Simulation summary

PtNiGe2 (110) surface [Pmc21, #26], 12.4 Å thick layer by DFT (PBE) -> surface energy 1.00 J/m²
defect stannite ZnIn2Se4 (101) surface [I-42m, #121], 15.3 Å thick layer by PET-MAD-S 1.6+D3(BJ) (machine-learned potential) -> surface energy 0.65 J/m²
MnNiAl2 (110) surface [P4/mmm, #123], 7.8 Å thick layer by DFT (PBE) (remark: doubtful: it includes the strain energy of another functional's geometry) -> surface energy 1.71 J/m²
baddeleyite-type TiO2 [P21/c], (001) surface, 7.5 Å film by MACE-MPA-0+D3(BJ) (machine-learned potential) (remark: doubtful: the cells may differ in a second way, such as a distortion that only some of them made, so their differences needn't come from the stated change) -> surface energy 0.94 J/m² [expt.: TiO2 (rutile, P42/mnm): mean surface energy = 2.2 J/m² (calorimetry)]
PdNiSeTe (11-20) surface [P3m1, #156], 4.0 Å thick layer by DFT (LDA) (remark: doubtful: it includes the strain energy of another functional's geometry) -> surface energy 0.55 J/m²
ZrFePdSi2 (100) surface [I-4m2, #119], 7.7 Å thick layer by PBE+rVV10L (remark: doubtful: it includes the strain energy of another functional's geometry) -> surface energy 2.34 J/m²
TiAgAl2 (110) surface [P4/mmm, #123], 4.1 Å thick layer by DFT (PBE) (remark: doubtful: it includes the strain energy of another functional's geometry) -> surface energy 1.25 J/m²
CoWP (001) surface [Pnma, #62], 6.7 Å thick layer by DFT (PBEsol) -> surface energy 2.85 J/m²
TiNbO4 (100) surface [I-4m2, #119], 3.9 Å thick layer by DFT (PBE) (remark: doubtful: it includes the strain energy of another functional's geometry) -> surface energy 0.50 J/m²
CdMgSSe (11-20) surface [R3m, #160], 4.2 Å thick layer by DFT (PBEsol) -> surface energy 0.39 J/m²
B33 ZrNi (001) surface [Cmcm, #63], 6.1 Å thick layer by DFT (PBE) -> surface energy 1.89 J/m²
VMnAlB2 (010) surface [Amm2, #38], 8.7 Å thick layer by DFT (PBEsol) (remark: doubtful) -> surface energy 3.44 J/m²